First-principles data

Within r2SCAN-D4//ωB97X-D3(BJ), the production of OH⁻ plus GeCl₂(OH) by dissociative attachment of a free electron to vapor-phase GeCl₂(OH)₂ (remark: not checked against measurements) is found to have a thermochemical threshold energy at 0 K of 2.44 eV. the dissociative (e,2e) reaction of gas-phase MoF₂(OH) leading to neutral MoF(OH) and the F⁺ ion was studied in PBE0-D3(BJ)//ωB97X-D3(BJ) (remark: not checked against measurements), where its thermochemical threshold energy at 0 K equals 22.82 eV.